DFT results

| compound | symmetry | method | absorption of a small sphere in water (400 to 700 nm) [μm²/μm³] | absorption of a small sphere in water (700 to 1350 nm) [μm²/μm³] |
|---|---|---|---|---|
| Bi2Ge2Zr5 | Cmce, No. 64 | r2SCAN | 14 | 6.2 |
| TaCo4Ir | F-43m | r2SCAN | 11 | 4.0 |
| Ba2NSbSr | P4/mmm, No. 123 | r2SCAN+rVV10 | 8.9 | 2.2 |
| NbPd3 | P6_3/mmc, No. 194 | r2SCAN | 7.6 | 2.5 |
| Cu3NiO6 | Cmmm, No. 65 | r2SCAN+U | 22 | 5.6 |
| Bi2Pb2Te5 | P-3m1, No. 164 | r2SCAN+rVV10 | 9.0 | 3.1 |
| Fe5Rh | Cmmm, No. 65 | r2SCAN | 14 | 4.9 |
| As2NNi2Sr2 | C2/m, No. 12 | r2SCAN | 28 | 8.0 |
| Cu5Sc4Sr | P4/mmm, No. 123 | r2SCAN | 27 | 9.2 |
| HfNi3Pt4 | I4/mmm, No. 139 | r2SCAN | 12 | 4.0 |
| Al2CuGaSc4 | R-3m, No. 166 | r2SCAN | 15 | 3.9 |
| RhS4Ti2 | C2/m, No. 12 | r2SCAN | 20 | 7.1 |